1. tetragonal YB4 (P4/mbm, No. 127): r²SCAN highest phonon frequency 1235 cm-1, mean phonon frequency 567 cm-1, Debye temperature of the mean phonon frequency 1087 K, widest phonon gap 121 cm-1, zero point energy 105.4 meV/atom, isochoric specific heat at 298 K 0.539 J/(g K)
2. rhombohedral ordered ZnTe0.5Se0.5 (R3m, No. 160): r2SCAN+rVV10 highest phonon frequency 238 cm-1, highest longitudinal phonon frequency at gamma 238 cm-1, mean phonon frequency 140 cm-1, Debye temperature of the mean phonon frequency 269 K, widest phonon gap 0 cm-1, zero point energy 26.1 meV/atom
3. orthorhombic CuGe2P3 (Imm2, No. 44): r²SCAN (remark: may be too low, without LO-TO splitting) highest phonon frequency 404 cm-1
4. monoclinic Al2NiCl8 (C2/c, No. 15): r2SCAN+U+rVV10 highest phonon frequency 576 cm-1, highest longitudinal phonon frequency at gamma 576 cm-1, mean phonon frequency 215 cm-1, Debye temperature of the mean phonon frequency 413 K, widest phonon gap 85 cm-1, zero point energy 40.0 meV/atom
5. cubic TaCrF6 (Fm-3m, No. 225): r2SCAN+U (remark: has imaginary modes; may be too low, without LO-TO splitting) highest phonon frequency 576 cm-1
6. tetragonal TaLi4O5 (I4/m, No. 87): r²SCAN (remark: has imaginary modes; may be too low, without LO-TO splitting) highest phonon frequency 788 cm-1
7. Ca3WO6 (P21/c): r²SCAN highest phonon frequency 817 cm-1, mean phonon frequency 337 cm-1, Debye temperature of the mean phonon frequency 647 K, widest phonon gap 63 cm-1, zero point energy 62.7 meV/atom, isochoric specific heat at 298 K 0.490 J/(g K)
8. tetragonal MnCsP (P4/nmm, No. 129): r2SCAN+rVV10 highest phonon frequency 319 cm-1, mean phonon frequency 159 cm-1, Debye temperature of the mean phonon frequency 305 K, widest phonon gap 65 cm-1, zero point energy 29.6 meV/atom, isochoric specific heat at 298 K 0.322 J/(g K)
9. orthorhombic ZnCdCsF6 (Imma, No. 74): r²SCAN (remark: has imaginary modes; may be too low, without LO-TO splitting) highest phonon frequency 529 cm-1
10. orthorhombic AgYBaS3 (Cmcm, No. 63): r²SCAN highest phonon frequency 297 cm-1, highest longitudinal phonon frequency at gamma 295 cm-1, mean phonon frequency 160 cm-1, Debye temperature of the mean phonon frequency 307 K, widest phonon gap 0 cm-1, zero point energy 29.8 meV/atom
11. CuSeO4 (C2/c): r²SCAN highest phonon frequency 899 cm-1, highest longitudinal phonon frequency at gamma 896 cm-1, mean phonon frequency 397 cm-1, Debye temperature of the mean phonon frequency 761 K, widest phonon gap 249 cm-1, zero point energy 73.8 meV/atom
12. orthorhombic GdSeO3Cl (Pnma, No. 62): r²SCAN highest phonon frequency 897 cm-1, highest longitudinal phonon frequency at gamma 897 cm-1, mean phonon frequency 297 cm-1, Debye temperature of the mean phonon frequency 569 K, widest phonon gap 106 cm-1, zero point energy 55.2 meV/atom
13. monoclinic TbS2 (P21/c, No. 14): r²SCAN highest phonon frequency 398 cm-1, mean phonon frequency 197 cm-1, Debye temperature of the mean phonon frequency 378 K, widest phonon gap 56 cm-1, zero point energy 36.6 meV/atom, isochoric specific heat at 298 K 0.307 J/(g K)
14. Li4SrN2 (I41/amd): r²SCAN highest phonon frequency 754 cm-1, highest longitudinal phonon frequency at gamma 754 cm-1, mean phonon frequency 362 cm-1, Debye temperature of the mean phonon frequency 694 K, widest phonon gap 75 cm-1, zero point energy 67.3 meV/atom
15. orthorhombic ZnMgBiO4 (Imma, No. 74): r²SCAN (remark: has imaginary modes; may be too low, without LO-TO splitting) highest phonon frequency 568 cm-1
16. CdV2(P2O7)2 (P-1): r2SCAN+U highest phonon frequency 1302 cm-1, highest longitudinal phonon frequency at gamma 1292 cm-1, mean phonon frequency 505 cm-1, Debye temperature of the mean phonon frequency 969 K, widest phonon gap 151 cm-1, zero point energy 94.0 meV/atom